Simulation summary

r2SCAN gives AgAsTeO6 (P-31c) an E_f of -1.0 eV per atom.